- interstitial O near the interface of Al2O3 on Ga-terminated GaAs(001), 0.5 Å into the GaAs from interface 2, the lower cation-terminated (001) face of GaAs against Al2O3, bonded to 1 As + 1 Ga at charge 0, bonded to 1 Al + 2 Ga at charge -2: HSE (remark: one site in one model; a metastable level; its depth differs with its charge; this method missed its lab check) (-1/-2) charge transition level above the VBM of GaAs 0.31 eV, trap level (-1/-2) below E<sub>C</sub> of GaAs 0.93 eV, -1/-2 CTL referenced to the VBM of amorphous Al<sub>2</sub>O<sub>3</sub> 3.08 eV, E<sub>CBM</sub>(a-Al<sub>2</sub>O<sub>3</sub>) − ε(-1/-2) 2.36 eV